{"formula": "CH3CCH(a) → CH3CC(a) + H(a) on the Ru(10-11) facet", "xc": "optB88-vdW//rev-vdW-DF2", "remark": "the same calculation in rev-vdW-DF2 missed its lab check", "transition-state energy relative to the adsorbed reactant [eV]": 0.50, "apparent activation barrier, referenced to the gas-phase reactant [eV]": -2.63}
{"formula": "SiCl3I* dissociation into SiCl3* and I* on Si-terminated C54 TiSi2(111) with 8.8 Si adatoms per nm²", "case": "1.36 nm² surface supercell", "xc": "RPBE//rev-vdW-DF2", "remark": "the reactant is unbound in this method, so this means little", "transition-state energy relative to the adsorbed reactant [eV]": 0.76}
{"formula": "the reaction MoCl2* → MoCl* + Cl* on Mo(110) precovered with 7.1 N per nm²", "case": "1.12 nm² cell", "xc": "r2SCAN+rVV10//rev-vdW-DF2", "remark": "the same calculation in rev-vdW-DF2 missed its lab check on clean surfaces' barriers; the layer rearranges into a higher form than its reference, and a lower one may exist; the saddle has no imaginary mode on a rigid slab", "transition-state energy relative to the adsorbed reactant [eV]": 0.01, "reverse activation energy relative to the separately adsorbed products [eV]": 0.24}
{"formula": "dissociation of SiIN(C(CH3)(NCH3))(CH3)* into SiN(C(CH3)(NCH3))(CH3)* and I* on Si-terminated CoSi2(111)", "xc": "r2SCAN+rVV10//rev-vdW-DF2", "remark": "the same calculation in rev-vdW-DF2 missed its lab check", "transition-state energy relative to the adsorbed reactant [eV]": 0.72}